Computed values

When Nb$_{3}$Rh in Pm$\bar{3}$n, no. 223 is calculated with r²SCAN, the unscreened plasma energy of free electrons is 3.86 eV, the lowest plasmon is 10.46 eV, the plasmonic quality −ε1/ε2 at 633 nm is 0.14, the sunlight absorbed by an opaque piece is 32 %, the daylight through a 10 nm film is 11 % and the mean interband ε2 from 800 to 2500 nm is 70.

We ran r²SCAN on Pt$_{9}$Si$_{2}$Sb in P4/mmm, no. 123 and found that its permittivity at 633 nm (ε1) is 33 and its permittivity at 633 nm (ε2) is 28.

When ordered Hf$_{0.5}$Ti$_{0.5}$Fe$_{2}$ in P$\bar{3}$m1, no. 164 is calculated with r²SCAN, the plasma frequency is 3.02 eV, the rms Fermi velocity is 3.09 ×10⁵ m/s, the resistivity times mean free path is 17.7 ×10⁻¹⁶ Ω m², the lowest plasma frequency is 2.74 eV, the highest plasma frequency is 3.51 eV and the resistivity times mean free path along best axis is 12.5 ×10⁻¹⁶ Ω m².

We ran r2SCAN+rVV10 on La$_{6}$Te$_{3}$SeS$_{2}$ in C2/m, no. 12 and found that its states at Fermi level with spin-orbit coupling is 0.34 per eV per atom.